## pristine In0.5Ga0.5As(110), Si atom (in H2ISi; bonded to 2 H and I, and to As of the surface) of reacted SiH2I2 (split into H2ISi (on As) and I (on In)), coverage 0.69 per nm²
PBEsol ΔSCF on r2SCAN+rVV10 geometries results
remark: not checked against measurements; the alloy is an ordered stand-in; other products may be lower
Si 2p3/2 binding energy shift with respect to Si bound to 2 H and 2 I atoms in gaseous SiH2I2: -2.10 eV

## bare W(110) slab, Si atom (in C8H21N2Si; bonded to 2 H and 2 N, and to 2 W of the surface) of reacted SiH2(NEt2)2 (split into C8H21N2Si (on W) and H (on W)), coverage 0.67 per nm²
r2SCAN ΔSCF on r2SCAN+rVV10 geometries results
remark: not checked against measurements; other products may be lower
core-level Si 2p3/2 binding-energy shift (relative to Si bonded to 2 H and 2 N in gaseous SiH2(NEt2)2, after adding the adsorbate-free surface's work function): -0.52 eV
initial-state part of the Si 2p3/2 shift (relative to Si bonded to 2 H and 2 N in gaseous SiH2(NEt2)2, after adding the adsorbate-free surface's work function): 2.22 eV
final-state (screening) part of the Si 2p3/2 shift (relative to Si bonded to 2 H and 2 N in gaseous SiH2(NEt2)2, after adding the adsorbate-free surface's work function): -2.74 eV

## (0001) face of beta-Si3N4 bearing 6.0 NH2 and 6.0 NH species per square nanometre, Si atom (in a molecule with no bond to the surface; bonded to 2 H and 2 N) of intact adsorbed SiH2(NEt2)2, coverage 0.67 per nm²
HSE06 ΔSCF on r2SCAN+rVV10 geometries results
remark: not checked against measurements
Si 2p3/2 XPS binding-energy shift referenced to Si bonded to 2 H and 2 N in gaseous H2Si[N(C2H5)2]2: -0.69 eV

## hydroxylated anatase TiO2(001) slab with 4.7 terminally bound OH per nm² of surface, Si atom (in H2ISi; bonded to 2 H and I, and to O of the surface) of reacted SiH2I2 (split into H2ISi (on O) and I (on Ti)), coverage 0.78 per nm²
r2SCAN ΔSCF on r2SCAN+rVV10 geometries results
remark: not checked against measurements; the real surface's full reconstruction is left out; other products may be lower
Si 2p3/2 binding energy shift with respect to Si bound to 2 H and 2 I atoms in gaseous SiH2I2: -1.29 eV
initial-state component of the Si 2p3/2 chemical shift with respect to silicon bonded to 2 hydrogen and 2 iodine atoms in gaseous SiH2I2: -0.40 eV
final-state contribution to the Si 2p3/2 core-level shift relative to Si bonded to 2 H and 2 I in gas-phase SiH2I2: -0.89 eV

## a-SiO2 with OH coverage of 4.1 nm⁻², Si atom (in CH5OSi; bonded to H, O and C, and to O of the surface) of the adsorbed product of the step O-SiHMe(OEt)* + H2O → O-SiHMe(OH)* + EtOH (earlier: SiHMe(OEt)2 binds at O-H and loses OEt as EtOH), coverage 0.69 per nm²
PBEsol ΔSCF on r2SCAN+rVV10 geometries results
remark: not checked against measurements; one small patch, and a learned potential made the glass; the surface is metastable, as it has a lower form; the product may have lower forms
core-level Si 2p3/2 binding-energy shift (relative to Si bonded to H, 2 O and C in gaseous SiHMe(OEt)2): 0.66 eV

## bare hexagonal La2O3(0001), Si atom (in H2ISi; bonded to 2 H and I, and to O of the surface) of reacted SiH2I2 (split into H2ISi (on La and O) and I (on La)), coverage 0.83 per nm²
PBEsol ΔSCF on r2SCAN+rVV10 geometries results
remark: not checked against measurements; other products may be lower; a little less sure, as it converged slowly
Si 2p3/2 binding energy shift with respect to Si bound to 2 H and 2 I atoms in gaseous SiH2I2: -1.74 eV

## hydroxylated α-Al2O3(0001), with 15.3 bridging OH per nm², Si atom (in C4H10O2Si; bonded to 2 O, and to 2 O of the surface) of the adsorbed product of the step O-H* + O-Si(OEt)3* → (O)2Si(OEt)2* + EtOH (earlier: Si(OEt)4 binds at O-H and loses OEt as EtOH), coverage 0.73 per nm²
HSE06 ΔSCF on r2SCAN+rVV10 geometries results
remark: not checked against measurements; the product may have lower forms
core-level Si 2p3/2 binding-energy shift (relative to Si bonded to 4 O in gaseous Si(OEt)4): -1.12 eV

## pristine InP(110), Si atom (bonded to N and 3 C; one of 2 alike) of intact adsorbed SiMe3(NHSiMe3), coverage 0.68 per nm²
r2SCAN ΔSCF on r2SCAN+rVV10 geometries results
remark: not checked against measurements
Si 2p3/2 core-electron binding-energy shift relative to Si with N and 3 C neighbours in gas-phase SiMe3(NHSiMe3): 0.20 eV
initial-state part of the Si 2p3/2 shift (relative to Si bonded to N and 3 C in gaseous SiMe3(NHSiMe3)): 1.57 eV
final-state (screening) part of the Si 2p3/2 shift (relative to Si bonded to N and 3 C in gaseous SiMe3(NHSiMe3)): -1.37 eV

## hydroxylated monoclinic HfO2(-111), with 2.3 terminal OH and 2.3 bridging OH per nm², Si atom (in Br3Si; bonded to 3 Br, and to 2 O of the surface) of reacted SiBr4 (split into Br3Si (on Hf and O) and Br (on Hf)), coverage 0.76 per nm²
PBEsol ΔSCF on r2SCAN+rVV10 geometries results
remark: not checked against measurements; other products may be lower
ΔEB(Si 2p3/2) relative to Si bound to 4 Br in SiBr4(g): -1.57 eV

## fluorinated bixbyite-type In2O3(111) with 3.4 F atoms/nm² in bridge sites, Si atom (in C3H9Si; bonded to 3 C, and to F of the surface) of reacted SiMe3Cl (split into C3H9FSi (with F from the slab, with no bond to the surface) and Cl (on In)), coverage 0.56 per nm²
r2SCAN ΔSCF on r2SCAN+rVV10 geometries results
remark: not checked against measurements; other products may be lower
Si 2p3/2 XPS chemical shift vs. Si bonded to 3 C and one Cl in gas-phase TMCS: 0.28 eV
ground-state (initial-state) contribution to the Si 2p3/2 binding-energy shift relative to Si bonded to 3 C and Cl in gaseous SiMe3Cl: 0.97 eV
ΔEFS, final-state part of the Si 2p3/2 CLS referenced to Si bound to 3 C and Cl in gaseous (CH3)3SiCl: -0.69 eV

## bare Ti(0001) slab, Si atom (in C5H14NSi; bonded to N and 3 C) of reacted SiMe3(NMe2) (split into C5H14NSi (on Ti) and H (on Ti)), coverage 0.84 per nm²
r2SCAN ΔSCF on r2SCAN+rVV10 geometries results
remark: not checked against measurements; other products may be lower
core-level Si 2p3/2 binding-energy shift (relative to Si bonded to N and 3 C in gaseous SiMe3(NMe2), after adding the adsorbate-free surface's work function): 0.07 eV
initial-state part of the Si 2p3/2 shift (relative to Si bonded to N and 3 C in gaseous SiMe3(NMe2), after adding the adsorbate-free surface's work function): 1.91 eV
final-state (screening) part of the Si 2p3/2 shift (relative to Si bonded to N and 3 C in gaseous SiMe3(NMe2), after adding the adsorbate-free surface's work function): -1.84 eV

## gaseous fluorotrimethylsilane (SiMe3F), Si atom (bonded to F and 3 C), isolated molecule
all-electron r2SCAN ΔSCF on r2SCAN+rVV10 geometries results
ΔEB(Si 2p3/2) relative to Si bound to 4 H in SiH4(g): -0.19 eV